Simulation summary

Compound  Space group  Functional  net magnetic moment μ [μ_B/atom]
zirconium pentatelluride (ZrTe₅)  Cmcm  r2SCAN+D4  0.00